Computed values

underdense amorphous InGaZnO4 of density 5.53 g/cm³, defect-free by r2SCAN with semicore states (remark: such values missed their lab check; a learned potential made the glass) → mean size of the quadrupole coupling C_Q of ⁶⁷Zn (highest of 8 quenched samples) 27.6 MHz, scatter (1σ) of the mean size of the quadrupole coupling C_Q of ⁶⁷Zn (over 8 quenched samples) 1.8 MHz, mean size of the quadrupole coupling C_Q of ⁷¹Ga (mean over 8 quenched samples) 17.7 MHz, mean size of the quadrupole coupling C_Q of ⁷¹Ga (lowest of 8 quenched samples) 15.8 MHz, mean size of the quadrupole coupling C_Q of ⁷¹Ga (highest of 8 quenched samples) 19.1 MHz, scatter (1σ) of the mean size of the quadrupole coupling C_Q of ⁷¹Ga (over 8 quenched samples) 1.1 MHz